{"compound": "TaN", "space_group": "P-6m2, #187", "system": "B trapped at a vacancy of Ta, B neighboring 2 N, incl. Ta vacancy formation, μ_B from B2H6 with H2 as product, μ_Ta from pure Ta", "method": "RPBE on rescaled r2SCAN geometries", "remark": "not checked against measurements", "energy of solution ΔE_sol (ZPE not included) [eV]": 4.72, "energy of solution corrected for zero-point vibrations using r2SCAN frequencies [eV]": 4.42}
{"compound": "isolated Cu adatom on Cu(111) with 0.25 ML of Mo substituted into the surface layer", "method": "PBEsol", "remark": "the added element's arrangement is assumed", "d(ad–Cu), shortest, most stable site [Å]": 2.34, "perpendicular height over the clean surface's highest atom, in the most favorable site [Å]": 1.56, "Bader charge at the most stable site [e]": 0.00, "absolute value of the Hirshfeld-projected spin moment on the adatom, most stable site [μ_B]": 0.04}
{"compound": "the gas-phase dissociative electron attachment e⁻ + SiPhCl2 → SiCl2⁻ + Ph", "method": "r2SCAN-D4//ωB97X-D3(BJ)", "remark": "not checked against measurements", "thermodynamic energy threshold E_thr at 0 K [eV]": 1.20}
{"compound": "amorphous multicomponent oxide with In, Ga and Zn cations in a mole ratio of 2:1:1", "system": "In atom (neighbours O at 2.05, 2.07, 2.07 and 2.10 Å; nearest metal Ga at 2.98 Å; 2.12 Å from the defect) at an O vacancy (charge +2; the missing O was bonded to 4 In; nearest metals In at 2.1 Å, In at 2.2 Å, In at 2.6 Å, In at 2.9 Å and In at 3.5 Å)", "method": "r2SCAN", "remark": "such values missed their lab check, which had only other elements; a learned potential made the glass", "indium-115 quadrupolar coupling C_Q [MHz]": 251, "asymmetry parameter of the nuclear quadrupole interaction": 0.37}
{"compound": "reaction Co(iPr-amd)* → Co* + iPr-amd* on Co/Si-terminated CoSi(100)", "system": "iPr-amd: N,N'-diisopropylacetamidinate", "method": "rev-vdW-DF2", "remark": "this method puts whole depositions too far uphill", "ΔE_rxn (species adsorbed separately) [eV]": 0.37}
{"compound": "PbCa", "space_group": "P4/mmm, #123", "system": "cell and coordinates from the r²SCAN meta-GGA", "method": "LAK", "remark": "the lattice has imaginary phonons at 295 K in one or more functionals", "ballistic-limit conductance per cross-sectional area, current crossing the (001) plane [×10¹⁵ S/m²]": 0.230, "ballistic-limit conductance per cross-sectional area, current crossing the (100) plane [×10¹⁵ S/m²]": 0.543, "ballistic-limit conductance per cross-sectional area, current crossing the (110) plane [×10¹⁵ S/m²]": 0.636, "ballistic-limit conductance per cross-sectional area, current crossing the (101) plane [×10¹⁵ S/m²]": 0.485, "ballistic-limit conductance per cross-sectional area, current crossing the (111) plane [×10¹⁵ S/m²]": 0.594}
{"compound": "CH3C(O)CHC(CH2)O adsorbed on Rh(111) already carrying 23.5 B adatoms per square nanometre", "system": "slab area 1.57 × 10⁻¹⁴ cm² per cell", "method": "rev-vdW-DF2", "remark": "this method missed its lab check on clean surfaces; the surface itself rearranges; the layer has a lower arrangement that the search missed; the search may have missed a lower arrangement of the layer", "E_form (ref. CH4(g), H2O(g), H2(g)) [eV]": 2.29}
{"compound": "4H-SiC", "system": "S-on-Si substitution (S(Si)), polytype 4H, defect charge 0, Si position with 4-fold C coordination at 1.88-1.89 Å", "method": "r2SCAN", "atoms-in-molecules (AIM) charge of one carbon atom 5.0 Å from the defect's center [e]": -2.74}
{"compound": "t-phase HfO2 (P42/nmc) with 12.5% Al (cation-site basis) and 3.12% compensating O vacancies (O-site basis)", "system": "epitaxially strained to the (001) plane of the polar phase at 0% biaxial strain, in its own lowest-energy orientation, single Hf28Al4O62 SQS", "method": "r2SCAN+rVV10", "remark": "the tetragonal cell is distorted, and is tetragonal only on average", "mean Born effective charge on Al atoms [e]": 3.11, "mean Born effective charge on Hf atoms [e]": 5.10, "mean Born effective charge on O atoms [e]": -2.50}
{"compound": "a-In-Ga-O (cation ratio In:Ga = 1:1)", "system": "Ga atom (bonded to 5 O; to 4 O without the defect; 3.46 Å from the defect) at an O vacancy (charge +2; the missing O was bonded to 3 In; nearest metals In at 1.9 Å, In at 2.3 Å, In at 2.4 Å, In at 3.1 Å and Ga at 3.2 Å)", "method": "r2SCAN", "remark": "not checked against measurements; a learned potential made the glass; without the cell's charged background, about 0.2 eV higher per unit of positive charge; with the core hole its sign may differ", "Ga 1s BE shift (initial state only) vs. mean Ga BE of the defect-free film [eV]": 0.05, "initial-state Ga 1s core-level shift (CLS) from the same atom's binding energy in the pristine structure [eV]": -0.14}
{"compound": "otherwise H-terminated Si(001)-(2×1)", "system": "reaction GeH2* → Ge* + H2(g) (elimination from an adsorbed fragment; the group's H leaves with one of its own H atoms) bridging neighbouring atoms of two dimers in one row (Si and Si), slab model with a 2.36 nm² lateral cell", "method": "ωB97M-V//r2SCAN+rVV10", "remark": "not checked against measurements", "reaction energy to the separated products [eV]": 0.81, "reaction energy ΔE before by-product desorption, products adsorbed [eV]": 0.78, "E_des of the gaseous product [eV]": 0.03}
{"compound": "monoclinic HfO2", "space_group": "P21/c", "system": "interstitial Ni, charge 0, atom: Ni with 4 O at 1.87 to 2.31 Å and 5 Hf at 2.59 to 2.75 Å, part of the defect", "method": "PBEsol ΔSCF on r2SCAN geometries", "remark": "such values missed their lab check, which had only other elements; less sure, as charge may have moved towards the hole", "Ni 2p binding energy minus that of interstitial nickel in charge state +2 [eV]": -3.46}